Within r²SCAN+rVV10, TlNdSe2 in R-3m is found to have a formation energy of -1.58 eV per atom.

Within r2SCAN meta-GGA, NaLi3Ag2BiSb in P-4m2 is found to have a formation energy of -0.42 eV per atom.

Within r2SCAN meta-GGA, Dy3NiGe2 in Pnma is found to have a formation energy of -0.90 eV per atom.

Within r2SCAN meta-GGA, Zr2V3Al in P63/mmc is found to have a formation energy of -0.15 eV per atom.

Within r2SCAN meta-GGA, MgOs2O6 in C2/m is found to have a formation energy of -1.53 eV per atom.

YB3O6 in Pbcn was studied in HSE06 hybrid DFT, where its formation energy equals -2.87 eV per atom.

Within r2SCAN meta-GGA, Ba2Ti3SnO9 in Pmm2 is found to have a formation energy of -3.09 eV per atom.

Zr5Sn3B in P63/mcm was studied in r2SCAN meta-GGA, where its formation energy equals -0.74 eV per atom.

BeAl3As3Te in R3m was studied in r2SCAN meta-GGA, where its formation energy equals -0.57 eV per atom.

Within r2SCAN meta-GGA, Ti3MnFe8Ga4 in P4mm is found to have a formation energy of -0.15 eV per atom.

CrSiP2ON5 in Cm was studied in r2SCAN meta-GGA, where its formation energy equals -0.96 eV per atom.

Hf2Zr2CN3 in R-3m was studied in r2SCAN meta-GGA, where its formation energy equals -1.75 eV per atom.

Within HSE06 hybrid DFT, CuAuInGaTe4 in I-4 is found to have a formation energy of -0.38 eV per atom.

Within r2SCAN meta-GGA, CaRhIn4 in Pmma is found to have a formation energy of -0.52 eV per atom.

Within r²SCAN+rVV10, ZnSe in P42/mnm is found to have a formation energy of -0.77 eV per atom. In the lab, ZnSe (F-43m) shows a formation enthalpy of -163 kJ/mol, or -0.8447 eV/atom (298 K).

MgB2O4 in I41/acd was studied in r2SCAN meta-GGA, where its formation energy equals -2.61 eV per atom.

Bi2Ge4Se5S2 in Cm was studied in r²SCAN+D4, where its formation energy equals -0.28 eV per atom.

Within r2SCAN meta-GGA, NiCrO4 in Cmcm is found to have a formation energy of -1.65 eV per atom.

Within rev-vdW-DF2, AlTa4Te4 in Pbam is found to have a formation energy of -0.31 eV per atom.

La4Al3I6 in P-31m was studied in r2SCAN meta-GGA, where its formation energy equals -1.33 eV per atom.

Within DFT (PBEsol), AlSi2P in R3m is found to have a formation energy of -0.22 eV per atom.

Nb4C3 in R-3m was studied in r2SCAN meta-GGA, where its formation energy equals -0.65 eV per atom.

Within PBE0, LuZn2Hf2F15 in C222 is found to have a formation energy of -3.58 eV per atom.

Ag2Ti4O9 in P-3c1 was studied in HSE06 hybrid DFT, where its formation energy equals -2.51 eV per atom.